DFT results

Calculations on a Ca_La center in rhombohedral perovskite lanthanum aluminate (minimum-energy configuration at every charge state) with HSE06 hybrid DFT (remark: rough, as the host's stress is far from linear; not checked against measurements) yield a lowest eigenvalue of the elastic dipole tensor in charge state -1, with the Fermi level at the VBM (positive for lattice expansion) of -2.6 eV, an intermediate principal double-force moment of the defect (elastic dipole, positive = expansive), charge -1, Fermi level at the top of the valence band of -2.6 eV and a most positive principal value of the elastic dipole tensor for charge state -1, Fermi level pinned at the VBM (positive for an expansive defect) of -1.8 eV.

With HSE06 hybrid DFT, we obtain for C on O's site next to Sc on Hf's site in monoclinic HfO2 (P21/c) (in its lowest form at each charge) (remark: the spin is unsure; the supercell may bias an open shell's anisotropy; not checked against measurements) a lowest eigenvalue of the elastic dipole tensor in charge state +1, with the Fermi level at the VBM (positive for lattice expansion) of -3.3 eV, an intermediate principal double-force moment of the defect (elastic dipole, positive = expansive), charge +1, Fermi level at the top of the valence band of -0.4 eV and a most positive principal value of the elastic dipole tensor for charge state +1, Fermi level pinned at the VBM (positive for an expansive defect) of 3.2 eV.

With DFT (PBEsol), we obtain for the V_Ni–Nb_Ni center in nickel (Fm-3m) (in the lowest-energy configuration along its migration path) (remark: the same calculation in RPBE missed its lab check) a lowest principal elastic dipole moment (positive sign: defect expands the lattice) of -0.2 eV, a second-largest principal component of the elastic dipole tensor (positive if the defect expands the lattice) of 3.6 eV and a highest principal component of the elastic dipole tensor, P_max (positive for expansion of the host) of 4.6 eV.

With DD-r2SCAN, we obtain for the Hf_Al–Ge_Al center in 2H-aluminum nitride (minimum-energy configuration at every charge state) (remark: not checked against measurements) a lowest eigenvalue of the elastic dipole tensor in charge state -1, with the Fermi level at the VBM (positive for lattice expansion) of 12.6 eV, an intermediate principal double-force moment of the defect (elastic dipole, positive = expansive), charge -1, Fermi level at the top of the valence band of 24.5 eV and a most positive principal value of the elastic dipole tensor for charge state -1, Fermi level pinned at the VBM (positive for an expansive defect) of 27.7 eV.

With r2SCAN meta-GGA, we obtain for the V_N–Be_Ga center in wurtzite gallium nitride (minimum-energy configuration at every charge state) (remark: not checked against measurements) a lowest principal value of the force dipole tensor at defect charge q = 0 (positive when it dilates the crystal) of -14.2 eV, a middle principal value of the elastic dipole tensor Pij at q = 0 (positive = expands the crystal) of -14.2 eV and a maximum eigenvalue of the elastic dipole tensor Pij for q = 0 (positive = expansive) of -2.2 eV.

With r2SCAN meta-GGA, we obtain for the S_Si–In_Si center in diamond cubic silicon (minimum-energy configuration at every charge state) a lowest eigenvalue of the elastic dipole tensor in charge state +1, with the Fermi level at the VBM (positive for lattice expansion) of 5.9 eV, an intermediate principal double-force moment of the defect (elastic dipole, positive = expansive), charge +1, Fermi level at the top of the valence band of 6.8 eV and a most positive principal value of the elastic dipole tensor for charge state +1, Fermi level pinned at the VBM (positive for an expansive defect) of 6.8 eV.

Calculations on the V_Si–V_O center in low quartz (silica) (minimum-energy configuration at every charge state) with r2SCAN meta-GGA (remark: depends on the cell's size; not checked against measurements) yield a lowest principal value of the force dipole tensor at defect charge q = 0 (positive when it dilates the crystal) of -30.0 eV, a middle principal value of the elastic dipole tensor Pij at q = 0 (positive = expands the crystal) of -4.9 eV and a maximum eigenvalue of the elastic dipole tensor Pij for q = 0 (positive = expansive) of 13.6 eV.

Calculations on Fe on Hf's site in HfSiO4 (I41/amd) (in its lowest form at each charge) with r2SCAN meta-GGA (remark: the spin is unsure; the supercell may bias an open shell's anisotropy; not checked against measurements) yield a lowest principal value of the force dipole tensor at defect charge q = 0 (positive when it dilates the crystal) of -4.8 eV, a middle principal value of the elastic dipole tensor Pij at q = 0 (positive = expands the crystal) of -4.8 eV and a maximum eigenvalue of the elastic dipole tensor Pij for q = 0 (positive = expansive) of -1.1 eV.

Calculations on the C_i–C_Si center in 4H-silicon carbide (minimum-energy configuration at every charge state) with r2SCAN meta-GGA (remark: not checked against measurements) yield a lowest eigenvalue of the elastic dipole tensor in charge state +2, with the Fermi level at the VBM (positive for lattice expansion) of -10.0 eV, an intermediate principal double-force moment of the defect (elastic dipole, positive = expansive), charge +2, Fermi level at the top of the valence band of -8.6 eV and a most positive principal value of the elastic dipole tensor for charge state +2, Fermi level pinned at the VBM (positive for an expansive defect) of 22.0 eV.

With HSE06 hybrid DFT, we obtain for interstitial F in wurtzite BeO (P63mc) (in the lowest form on its migration path) (remark: a rival form or path lies close; not checked against measurements) a lowest eigenvalue of the elastic dipole tensor in charge state +1, with the Fermi level at the VBM (positive for lattice expansion) of 11.0 eV, an intermediate principal double-force moment of the defect (elastic dipole, positive = expansive), charge +1, Fermi level at the top of the valence band of 14.6 eV and a most positive principal value of the elastic dipole tensor for charge state +1, Fermi level pinned at the VBM (positive for an expansive defect) of 28.0 eV.

With HSE06 hybrid DFT, we obtain for the Ta_Hf–C_O center in HZO (Pc) (alloy with ordered site occupancies, energetically preferred defect structure taken separately for each charge) (remark: not checked against measurements) a lowest eigenvalue of the elastic dipole tensor in charge state -1, with the Fermi level at the VBM (positive for lattice expansion) of 0.3 eV, an intermediate principal double-force moment of the defect (elastic dipole, positive = expansive), charge -1, Fermi level at the top of the valence band of 5.1 eV and a most positive principal value of the elastic dipole tensor for charge state -1, Fermi level pinned at the VBM (positive for an expansive defect) of 6.7 eV.

With HSE06 hybrid DFT, we obtain for the In_Ge–C_Ge center in alpha-germanium (minimum-energy configuration at every charge state) a lowest eigenvalue of the elastic dipole tensor in charge state -1, with the Fermi level at the VBM (positive for lattice expansion) of -8.3 eV, an intermediate principal double-force moment of the defect (elastic dipole, positive = expansive), charge -1, Fermi level at the top of the valence band of -8.3 eV and a most positive principal value of the elastic dipole tensor for charge state -1, Fermi level pinned at the VBM (positive for an expansive defect) of -6.2 eV.